First-principles data

With r2SCAN meta-GGA, we obtain for tetragonal Al6BaCo [P4/mmm] a Vzz(Ba) of 5.95 ×10²¹ V/m², a (Vxx − Vyy)/Vzz at the Ba site of 0.00, a Ba quadrupolar coupling constant CQ (absolute value) of 34.0 MHz and a highest nuclear quadrupole resonance frequency of barium of 17.0 MHz.

With r²SCAN+rVV10, we obtain for rhombohedral Br6CsK2La [R3] an atomic volume of 41.5 Å^3/atom.

Calculations on monoclinic Cu4Ga7Sc3 [C2/m] with r2SCAN meta-GGA yield a ⟨V_Bader⟩(Sc) of 11.6 Å3, a ⟨V_Bader⟩(Cu) of 15.3 Å3 and a ⟨V_Bader⟩(Ga) of 17.6 Å3.

Calculations on monoclinic Au3CuGe [P21/m] with r2SCAN meta-GGA yield a germanium 4p occupation number per atom of 2.9 and a band center ε_4p − EF of occupied Ge states of -4.19 eV.